Computed values

When the point defect Sb_Ta (13-fold site) in Ta2Se [No. 129] (6.25% Sb substitution) is calculated with DFT (r2SCAN) (remark: doubtful: the average over energy may be far from the value at the Fermi level itself, and can even change the other way), the density of states within about 0.4 eV of the Fermi level is 0.428 states/eV per atom.